Q: What does r2SCAN give for K4CdN2 [#166]?
A: The heat of formation is 0.2 eV atom⁻¹.